Calculated properties

As measured, MnTe (zincblende, F-43m) has a band gap of 3.2 eV (film, metastable, MBE-grown). According to HSE06 hybrid DFT, MnTe (F-43m) has a theoretical smallest direct gap of 2.79 eV.

At the HSE06 hybrid DFT level, Y3ZrO6 (R-3) shows a theoretical smallest direct gap of 1.06 eV.

At the HSE06 hybrid DFT level, AcZnAsO (P4/nmm) shows a theoretical smallest direct gap of 1.15 eV, a mass density of 7.78 g/cm³ and a signed distance to the hull of all other phases (positive above) of -152 meV/atom.

At the HSE06 hybrid DFT level, Cu2ZnBSe3Br (Pmn21) shows a theoretical smallest direct gap of 1.84 eV, a mass density of 5.19 g/cm³ and a signed distance to the hull of all other phases (positive above) of 59 meV/atom.

At the HSE06 hybrid DFT level, YAg2Zn2V3O12 (I4_1/acd) shows a theoretical smallest direct gap of 3.45 eV.

At the HSE06 hybrid DFT level, AgTiO(AsO4) (Pna2_1) shows a theoretical smallest direct gap of 4.08 eV.

According to r²SCAN+rVV10, KNbSe2 (P6_3/mmc) has a theoretical smallest direct gap of 1.25 eV.

At the HSE06 hybrid DFT level, La2ZrSe5 (Pnma) shows a theoretical smallest direct gap of 1.41 eV.